Simulation summary

Formula  Symmetry  Case  Functional  Result
Sb6SSe4Te4  Cm  freestanding sheet, 1L nanosheet  LDA  effective mass of electrons 0.11 m0
NiPtGeSi(010) surface  P21/m  slab thickness = 7.1 Å  PW91  density of states within about 0.2 eV of the Fermi energy 0.440 states/eV per atom